Computed values

DFT (PBEsol) gives a film with its surfaces parallel to the (101) planes of SrNi2Ga2 (thickness ≈ 12 Å, indices referred to the ordered cell) an a-axis lattice constant of 4.145 Å, a cell length b of 11.08 Å, an average nearest-neighbor distance of 2.442 Å and a vertical distance between the top and bottom atoms of 10.46 Å. DFT (r2SCAN) gives the (11-20) surface of CoAg2Cu in R3m (8.1 Å film) an average nearest-neighbor distance of 2.507 Å, a geometric slab thickness excluding atomic radii of 7.186 Å and a shortest interatomic distance of 2.259 Å. DFT (r2SCAN) predicts that the (100) surface of CaPdCd in Pnma (10.8 Å film) has a surface energy per unit area of 1.13 J/m². hybrid DFT (HSE06) gives a (11-20)-oriented trigonal RbCoBiCl6 surface in P312, #149 (thickness t = 13.4 Å) a conduction band minimum below the vacuum level of 3.43 eV. DFT (r2SCAN) gives monoclinic PdFe4Pt2 in Cm, #8 a computed band gap of 0.00 eV. PBE0 predicts that Cd incorporated on the Li sublattice (Cd_Li) in monoclinic Li2CuO2 (lithium cuprate) in C2/m, #12 (substituted fraction x = 1/12) has a computed gap between the highest occupied and lowest unoccupied levels of 0.000 eV, a net spin magnetic moment per cell of 5 μ_B and a maximum atom-resolved spin moment of 0.651 μ_B. DFT (PBEsol) gives orthorhombic Mg4SbAsN in Cmcm, #63 a DOS near EF (about ±0.4 eV) of 0.421 states/eV per atom and an E_mix (ref. Mg4Sb2N and Mg4As2N, both I4/mmm) of 17.12 meV atom⁻¹. SevenNet-l3i5 (machine-learned potential) predicts that a neutral Mo vacancy (site 4 of 5) in NbWMo14 in P4/mmm (32-atom cell, from the pure elements) has a formation energy E_f of 2.94 eV. PET-OMat-S+D3(BJ) (machine-learned potential) gives Zn incorporated on the Cu sublattice (Zn_Cu) in tetragonal CuHg2BSe4 in I-4, #82 (substituted fraction x = 1/5) a ΔE_sub of -0.47 eV. rev-vdW-DF2 predicts that neutral Se on the S site (Se_S) in trigonal TaPtSSe3 in P3m1, #156 (24-site supercell) has a DOS near EF (about ±0.4 eV) of 0.372 states/eV per atom. hybrid DFT (HSE06) gives Be incorporated on the Mg sublattice (Be_Mg) in trigonal ordered Mg0.25Cd0.75S in P3m1, #156 (substituted fraction x = 1/4) a computed maximum bandgap in the neighbourhood of the Fermi energy of 2.538 eV and a computed gap between the highest occupied and lowest unoccupied levels of 2.538 eV. rev-vdW-DF2 predicts that a (11-20) film of CaAuAs (about 11 Å thick (on the ordered crystal's own axes)) (remark: doubtful) has an electron work function of 4.04 eV. r²SCAN+SOC predicts that cubic ScIrCoIn in F-43m, #216 has a DOS near EF (about ±0.2 eV) of 0.364 states/eV per atom. DFT (r2SCAN) predicts that Ga incorporated on the Al sublattice (Ga_Al) (8-fold site) in rhombohedral TiIr2RhAl4 in R-3m, #166 (substituted fraction x = 1/16) (remark: not the ground state) has an a-axis lattice constant of 4.287 Å, a lattice parameter c of 21.00 Å, a mean distance between the dopant and its 8 nearest neighbours of 2.607 Å and a lattice volume change on a per-atom basis of 0.060 %. DFT (r2SCAN) predicts that Ta incorporated on the Y sublattice (Ta_Y) in alpha-yttrium dicarbide (substituted fraction x = 1/8) has a DOS near EF (about ±0.4 eV) of 0.249 states/eV per atom. DFT (PBEsol) gives P incorporated on the S sublattice (P_S) in tetragonal TiS2 (titanium disulfide) in I41/amd, #141 (substituted fraction x = 1/32) an a-axis lattice constant of 6.781 Å, a lattice parameter c of 9.652 Å, a mean distance between the dopant and its 3 nearest neighbours of 2.445 Å and a lattice volume change on a per-atom basis of -0.047 %. hybrid DFT (HSE06) gives Ag substituting for Au in Zr2AuAl2 in C2/m (1 in 6) a ΔE_sub of 1.19 eV. WC predicts that N incorporated on the O sublattice (N_O) in monoclinic Cs2WO2F4 in C2/m, #12 (substituted fraction x = 1/8) (remark: doubtful) has a computed maximum bandgap in the neighbourhood of the Fermi energy of 1.221 eV. DFT (r2SCAN) gives Mo incorporated on the Ta sublattice (Mo_Ta) (3-fold site) in hexagonal Ta3InB2 in P63/mmc, #194 (substituted fraction x = 1/18) an a-axis lattice constant of 3.260 Å, a lattice parameter c of 19.44 Å, a mean distance between the dopant and its 3 nearest neighbours of 2.155 Å and a lattice volume change on a per-atom basis of -0.615 %. hybrid DFT (HSE06) gives the (110) surface of Rb2OsF6 in Fm-3m (12.2 Å film) a conduction band minimum below the vacuum level of 3.85 eV. HLE17 predicts that Sr incorporated on the Y sublattice (Sr_Y) in rhombohedral YLuO3 in R-3, #148 (substituted fraction x = 1/6) has a net spin magnetic moment per cell of 1 μ_B and a maximum atom-resolved spin moment of 0.185 μ_B. DFT (r2SCAN) gives Zn incorporated on the Ag sublattice (Zn_Ag) (site 4 of 7) in orthorhombic Pd3Ag13 in Amm2, #38 (substituted fraction x = 1/26) a ΔE_sub of -0.05 eV. DFT (r2SCAN) gives a (110)-oriented surface of monoclinic SrV2O6 (strontium metavanadate) in C2/m, #12 (thickness t = 10.0 Å) (remark: doubtful: the cells may differ in a second way, such as a distortion that only some of them made, so their differences needn't come from the stated change) an ionization potential (IP) of 6.69 eV. DFT (r2SCAN) gives neutral Si on the Ti site (Si_Ti) (site 3 of 3) in trigonal ordered Hf0.5Ti1.5SiC3 in P3m1, #156 (48-site supercell) a mean radial shift ⟨Δr⟩ of the defect's first neighbours (negative if inward) of -0.102 Å and a largest atomic shift in the host crystal of 0.108 Å.